{"compound": "SrAuAl3", "space_group": "#107", "system": "spin-orbit: if heavy", "method": "the Boltzmann equation for a metal (on r2SCAN's electron-phonon coupling, with PBEsol's spin-orbit correction)", "phonon-limited resistivity at 300 K in r2SCAN, with any correction for spin-orbit coupling [μΩ cm]": 13.78, "phonon-limited resistivity at 300 K along the best direction in r2SCAN, with any correction for spin-orbit coupling [μΩ cm]": 13.25, "ratio of the highest to the lowest resistivity by direction in r2SCAN, with any correction for spin-orbit coupling": 1.13, "mean free path of electrons at 300 K in r2SCAN, with any correction for spin-orbit coupling [nm]": 10.8, "Drude lifetime of the electrons at 300 K in r2SCAN, with any correction for spin-orbit coupling [fs]": 12.7, "resistivity at 300 K of a square wire 8 nm wide in r2SCAN, with any correction for spin-orbit coupling [μΩ cm]": 29.4}
{"compound": "Tl2SrSb4Si4O20", "space_group": "Pc", "method": "r2SCAN+rVV10", "density [g/cm³]": 5.31, "energy above competing phases [meV/atom]": 34, "cohesive energy [eV/atom]": 5.27}
{"compound": "SrYMgFeO6", "space_group": "#7", "method": "r2SCAN+U", "shear modulus [GPa]": 84, "Young's modulus [GPa]": 213}
{"compound": "YSc4N4", "space_group": "#87", "system": "spin-orbit: if heavy", "method": "r2SCAN meta-GGA", "phonon-limited resistivity at 300 K along the best direction in r2SCAN, with any correction for spin-orbit coupling [μΩ cm]": 27.02, "ratio of the highest to the lowest resistivity by direction in r2SCAN, with any correction for spin-orbit coupling": 1.04, "phonon-limited resistivity at 77 K by Ziman's formula in r2SCAN, with any correction for spin-orbit coupling [μΩ cm]": 1.14, "rise of the phonon-limited resistivity with temperature at 300 K in r2SCAN, with any correction for spin-orbit coupling [% per K]": 0.491, "Drude lifetime of the electrons at 300 K in r2SCAN, with any correction for spin-orbit coupling [fs]": 21.1, "plasma energy in r2SCAN, with any correction for spin-orbit coupling [eV]": 2.89}
{"compound": "KN3H", "space_group": "P1", "method": "HSE06 hybrid DFT", "remark": "without LO-TO splitting", "top optical phonon [cm⁻¹]": 3571}
{"compound": "NaScTi2O6", "space_group": "#148", "method": "PBE0, of the electrons alone, at long wavelengths", "birefringence": 0.518, "refractive index": 1.876}
{"compound": "Mg2MoRe2O12", "space_group": "#60", "system": "without spin polarization", "method": "r2SCAN meta-GGA", "volume [Å³ per atom]": 17.0}
{"compound": "NOF3", "space_group": "#164", "method": "r2SCAN+rVV10", "density [g/cm³]": 2.14, "energy above competing phases [meV/atom]": 11, "cohesive energy [eV/atom]": 2.65}
{"compound": "NdTeSe", "space_group": "#129", "method": "r2SCAN+rVV10", "shear modulus [GPa]": 30, "Young's modulus [GPa]": 77}
{"compound": "LaPb3O", "space_group": "Cmcm", "method": "r2SCAN meta-GGA", "volume [Å³ per atom]": 28.1}
{"compound": "Co7Si6O12Cl14", "space_group": "#147", "method": "r2SCAN+U+rVV10", "energy of formation [eV per atom]": -1.97}
{"compound": "BeScAlTiO6", "space_group": "#33", "method": "r2SCAN meta-GGA", "energy of formation [eV per atom]": -3.39}
{"compound": "AgIn2SbTe2", "space_group": "#119", "method": "r2SCAN+rVV10", "bulk modulus [GPa]": 45}
{"compound": "PdO2", "space_group": "#62", "system": "wavelength: 248", "method": "HSE06 with independent particles", "absorption coefficient at 248 nm on HSE06's bands [per μm]": 135.13, "electronic permittivity by independent particles on HSE06's bands": 8.66}
{"compound": "Ni3CdZn2Al12", "space_group": "#141", "method": "r2SCAN meta-GGA", "volume [Å³ per atom]": 16.5}
{"compound": "MgTi2O4", "space_group": "#160", "system": "wavelength: 555, thickness: 200", "method": "r2SCAN meta-GGA", "contrast of the reflectance between polarisations at 555 nm [points]": 45}
{"compound": "Li2Rh", "space_group": "#191", "method": "r2SCAN meta-GGA", "volume [Å³ per atom]": 13.2}
{"compound": "LaRu2Si2", "space_group": "#139", "method": "Meep, on r2SCAN", "wire-grid extinction ratio at 365 nm [dB]": 25.5, "wire-grid transmittance at 365 nm [%]": 66}
{"compound": "LaIrPt2Si", "space_group": "#99", "method": "r2SCAN meta-GGA", "shear modulus [GPa]": 67, "Young's modulus [GPa]": 177}
{"compound": "wurtzite AlAs", "space_group": "#186", "system": "temperature: 300, bands: hse06, carriers: holes, doping: 19", "method": "r2SCAN's bands fitted to HSE06's (without spin-orbit coupling)", "band gap of the bands used, in HSE06 [eV]": 2.40}
{"compound": "BaGaSnH", "space_group": "#160", "method": "r2SCAN meta-GGA", "energy of formation [eV per atom]": -0.55}
{"compound": "BiIn2GaO5", "space_group": "#187", "method": "r2SCAN meta-GGA", "volume [Å³ per atom]": 13.8}
{"compound": "(101)-oriented Cd4SiAs4 surface", "space_group": "#141", "method": "r2SCAN+rVV10", "ionization potential [eV]": 4.56}
{"compound": "Cu3Co2GaO6", "space_group": "#193", "method": "r2SCAN+U", "shear modulus [GPa]": 70, "Young's modulus [GPa]": 188}
{"compound": "Zr3WN6", "space_group": "Cmc21", "method": "r2SCAN meta-GGA", "volume [Å³ per atom]": 12.5}
{"compound": "Ti3Be7Si2", "space_group": "#5", "system": "spin-orbit: if heavy", "method": "r2SCAN meta-GGA", "phonon-limited resistivity at 300 K along the best direction in r2SCAN, with any correction for spin-orbit coupling [μΩ cm]": 30.89, "ratio of the highest to the lowest resistivity by direction in r2SCAN, with any correction for spin-orbit coupling": 1.35, "phonon-limited resistivity at 77 K by Ziman's formula in r2SCAN, with any correction for spin-orbit coupling [μΩ cm]": 1.77, "rise of the phonon-limited resistivity with temperature at 300 K [% per K]": 0.472, "Drude lifetime of the electrons at 300 K in r2SCAN, with any correction for spin-orbit coupling [fs]": 56.1, "plasma energy in r2SCAN, with any correction for spin-orbit coupling [eV]": 1.55}
{"compound": "Rh5Ga5Sb", "space_group": "#156", "method": "r2SCAN+rVV10", "energy of formation [eV per atom]": -0.64}
{"compound": "Y2Sc3O7", "space_group": "#12", "method": "r2SCAN meta-GGA", "contrast of the reflectance between polarisations at 633 nm [points]": 34, "mean ε2 of the transitions between bands from 800 to 2500 nm": 3.2, "mean absorption of a small sphere in water from 700 to 1350 nm [μm² per μm³]": 20.1, "mean absorption of a small sphere in water from 400 to 700 nm [μm² per μm³]": 6.6}
{"compound": "Bi9Te", "space_group": "#160", "method": "r2SCAN+rVV10", "ratio of the second-greatest to the greatest of the three principal plasma energies": 1, "share of sunlight that a flat surface absorbs [%]": 20, "transmittance of daylight through a film 10 nm thick [%]": 16, "plasmonic quality −ε1/ε2 at 633 nm": 1.53, "reflectance at 633 nm [%]": 85, "contrast of the reflectance between polarisations at 633 nm [points]": 3}
{"compound": "ZrZn3", "space_group": "#221", "method": "DFT (PBEsol)", "calculated band gap [eV]": 0.00}
{"compound": "Fe5NiB2", "space_group": "Amm2", "method": "r2SCAN meta-GGA", "volume [Å³ per atom]": 9.9}
{"compound": "Cu4CdZnO8", "space_group": "#82", "method": "HSEsol", "volume [Å³ per atom]": 9.8}